First-principles data

| crystal | symmetry | case | method | remark | result |
|---|---|---|---|---|---|
| W | Im-3m | Ti migration by the vacancy mechanism, path: the lowest for long-range travel, on W's site, paired with a vacancy of W | PBEsol | a rival form or path lies close; this method missed its lab check | migration volume (positive if pressure raises the barrier) 1.0 Å³; lowest slope of migration energy vs. tensile biaxial strain in the (110) plane among hop orientations -84 meV/%; maximum ∂E_m/∂ε_biax over orientations, (110) plane, tensile strain positive 36 meV/%; minimum strain derivative of the migration barrier over orientations, uniaxial stress along [100] (tensile strain positive) -12 meV/%; maximum strain derivative of the migration barrier over orientations, uniaxial stress along [100] (tensile strain positive) -3 meV/% |
| bare CoSi2(111), ending in a Si-Co-Si trilayer | - | Se atom (bonded to 2 H, and to Co of the surface) of intact adsorbed H2Se, coverage 0.91 per nm² | r²SCAN ΔSCF on r²SCAN+rVV10 geometries | not checked against measurements; at best metastable, as a reacted form is lower | Se 3d5/2 CLS relative to Se coordinated to 2 H in an isolated H2Se molecule, with the pre-adsorption surface work function added -1.06 eV; initial-state (IS) shift of the Se 3d5/2 core-electron binding energy from that of Se attached to 2 H in gaseous H2Se, corrected by adding the adsorbate-free surface's work function 2.45 eV; relaxation contribution to the Se 3d5/2 chemical shift relative to Se bonded to 2 H in the free H2Se molecule, after addition of the adsorbate-free substrate's work function -3.51 eV |
| the gas-phase reaction Hf(CH3O)(MeCp)2(CH3) + cyclo[NHSiH2NHSiH2] → Hf(cyclo[NSiH2NHSiH2])(MeCp)2(CH3) + CH3OH | - | second reactant: a molecular model of a silazane ring of two Si; surface modeled: silicon nitride | transition-state theory with Eckart tunneling on ωB97M-V//ωB97X-D3(BJ) | not checked against measurements; a structure keeps a stray imaginary mode; part of the path wasn't followed, so the barrier may be higher | log10 of the per-collision reaction probability at 100 °C in the high-pressure limit -13.7; log10 of the per-collision reaction probability at 200 °C in the high-pressure limit -12.4; log10 of the per-collision reaction probability at 300 °C in the high-pressure limit -11.5; log10 of the per-collision reaction probability at 400 °C in the high-pressure limit -10.9 |
| 2D GeS (monolayer, SnS prototype) | - | at +2% strain along the zigzag axis with the other axis held, in a form with the cell's two metals shifted opposite ways, on the polar form's lattice | r²SCAN+rVV10 | not checked against measurements | energy difference ΔE relative to the polar phase 239.80 meV per 4-atom cell |
| NiAl(110) with 4.3 Cl per nm² on its terrace | - | etch step *NiCl + *Cl → NiCl2(g) (the Ni is an adatom, and takes Cl from the terrace), 0.92 nm² cell | r²SCAN+rVV10 | - | r(Ni-Cl) at the TS, bond formed 2.85 Å; Ni–Cl distance at the saddle point, shorter of two bonds broken by the reaction 3.97 Å; Ni–Cl distance at the saddle point, longer of two bonds broken by the reaction 5.73 Å; r(Al-Cl) at the TS, bond broken 3.88 Å; ω_imag at the TS, lower bound on its absolute value 39 cm-1 |
| elemental ruthenium | P63/mmc | impurity-diffusion jump of one copper atom into a neighboring ruthenium vacancy, jump distance 2.64 Å, fractional displacement (0.33, 0.67, 0.5) | PBEsol + a wind-force scattering model | the same calculation in r2SCAN missed its lab check; the calculated sign isn't robust; its sign is often wrong in transition metals | electromigration wind-force coefficient K, Z*_wind × ρ, with j parallel to the jump vector (negative = force in the direction of electron flow) 18 micro-ohm cm |
| Y-substituted wurtzite GaN (16.7% cation-site substitution) | - | (0001) film, -2% biaxial strain, one Ga40Y8N48 SQS, single-domain | PBEsol | not checked against measurements | e33 0.87 C/m2; e31 -0.67 C/m2; e15 -0.48 C/m2; e31,f piezoelectric coefficient of a substrate-clamped film -1.01 C/m2 |
| monoclinic gallium sesquioxide | - | substitutional N impurity at the O site, O site with CN = 3 (two neighbors are tetrahedral Ga), charge state -1, carrier scattering omitted, direction-averaged | r²SCAN + T-matrix and Boltzmann transport | this method missed its lab check on dopants that give free carriers; the defect's scattering is probably a little low | lattice thermal conductivity (LTC) with 1 × 10^17 defects/cm^3 at room temperature 18.7 W/m-K; k_L (300 K, defect conc. 1e18 cm⁻³) 18.7 W/m-K; phonon thermal conductivity at room temperature and a defect density of 1 × 10¹⁹ cm⁻³ 18.7 W/m-K; κ_L at room temperature with 1 × 10²⁰ defects/cm³ 18.1 W/m-K; κ_ph (T = 300 K, n_def = 1 × 10²¹ cm⁻³) 14.9 W/m-K |
| zinc-blende SiGe | F-43m | P on Si's site next to a vacancy of Si, an ordered alloy, charge 0, spin 1/2, about C1 symmetry, nucleus: Si with 4 Ge at 2.40 to 2.41 Å, 2.41 Å from the atom with the most spin | DD-PBE0 on HSE06 geometries | the ground state is unsure; the isotropic part lacks core polarization | isotropic part of the ²⁹Si hyperfine tensor -15.3 MHz; axial component b of the ²⁹Si hyperfine tensor (A∥ = a + 2b) -4.36 MHz |
| hydroxylated m-ZrO2(-111), bridging OH coverage 4.5 nm⁻² | - | reaction O-[C4H12NSi]* + Hf(NMe2)4 → O-Hf(NMe2)3* + [C4H12NSi]NMe2* (Hf(NMe2)4 = tetrakis(dimethylamido)hafnium) at a full inhibitor layer of bis(dimethylamino)dimethylsilane (bound by SiMe2(NMe2)2 + H* → SiC4H12N* + C2H7N; 2.3 per nm²), 1.33 nm² periodic slab, gas held at 10 Pa | transition-state theory on HSE06-D3(BJ)//r²SCAN+rVV10 | not checked against measurements; from a constrained structure, not a true saddle; the final products' energy is unknown; the reference layer relaxed to a lower form; with estimated vibrations | log10(r_net / s⁻¹) per site at 150 °C, competing reactions neglected -49.5; log10(r_net / s⁻¹) per site at 250 °C, competing reactions neglected -41.6; log10(r_net / s⁻¹) per site at 350 °C, competing reactions neglected -36.2 |
| gaseous TiF2(NMe2)⁺ | - | singlet, cation of: (dimethylamido)difluorotitanium | ωB97X-D3(BJ) | - | Hirshfeld charge on Ti 1.04 e; charge on each fluorine atom by Hirshfeld partitioning -0.18 e; Hirshfeld charge on the NMe2 ligand 0.31 e |
| a-ZrO2 on a-Al2O3 | - | O vacancy (charge +2; 1.7 Å into the amorphous ZrO2 from the interface; nearest its centre are O at 1.4 Å, Al at 1.6 Å and O at 1.7 Å) in a stack | PBEsol on HSE06 geometries | atoms' shifts narrowly missed their lab check; one small model of the interface; includes a wider rearrangement of the stack | defect-induced O 1s core-level binding-energy shift without final-state effects, for an individual atom 3.5 Å from the defect centre 0.28 eV; defect-induced Zr 3d core-level binding-energy shift without final-state effects, for an individual atom 3.6 Å from the defect centre 0.99 eV; initial-state O 1s core-level shift (CLS) in binding energy due to the defect for a single atom at 3.6 Å from its centre (lower in value of 2 inequivalent sites there) 0.38 eV; defect-induced O 1s core-level binding energy shift (initial-state approximation, single atom at 3.6 Å from the defect centre, higher-valued of 2 groups there) 0.47 eV; defect-induced Al 2p core-level binding-energy shift without final-state effects, for an individual atom 3.7 Å from the defect centre 0.28 eV |
| (101) surface of α-cristobalite SiO2 with 4.9 Q³ silanols/nm² | - | gain peak (mostly the O-H stretch of OH bonded to Hf and Si) in the infrared difference spectrum (after less before, reacting groups only, field normal to the surface, 20 cm-1 line width) of the step O-HfCl3* + NH3 → O-HfCl2(NH2)* + HCl (earlier: HfCl4 binds at O-H and loses Cl as HCl), cell covering 1.6 square nanometres | r²SCAN+rVV10 | not checked against measurements; the product may have lower forms | ΔI_IR gained per cell (equal-height single line) 9.7 km/mol |
| gaseous Nb(SiH3)Cl4 | - | name: tetrachloro(silyl)niobium | B2GP-PLYP-D3(BJ)//ωB97X-D3(BJ) | not checked against measurements | vertical ionization energy 9.33 eV; first adiabatic ionization energy (cation relaxes to a rearranged structure) 7.60 eV; vertical electron affinity EA_v 2.22 eV; EA_ad 2.69 eV; anion vertical electron detachment energy (VEDE) 3.08 eV |
| incoming H atom adsorbed on Ir(211) with 5.5 H per nm² already on the surface | - | 1.82 nm² of surface per periodic cell | rev-vdW-DF2 | this method missed its lab check on clean surfaces | formation energy relative to H2(g) -0.44 eV |
| the gas-phase reaction Hf(CH3O)3Cp + SiF(OH)(OSiH3)2 → Hf(OSiF(OSiH3)2)(CH3O)2Cp + CH3OH | - | second reactant: a molecular model of a silanol beside a fluoride; surface modeled: silica | transition-state theory with Eckart tunneling on PBE0-D3(BJ)//ωB97X-D3(BJ) | not checked against measurements; overstated, as the saddle lies below the reactants | log10 of the high-pressure-limit rate constant (cm³ molecule⁻¹ s⁻¹) at 100 °C -13.2; log10 of the high-pressure-limit rate constant (cm³ molecule⁻¹ s⁻¹) at 200 °C -14.4; log10 of the high-pressure-limit rate constant (cm³ molecule⁻¹ s⁻¹) at 300 °C -15.1; log10 of the high-pressure-limit rate constant (cm³ molecule⁻¹ s⁻¹) at 400 °C -15.5 |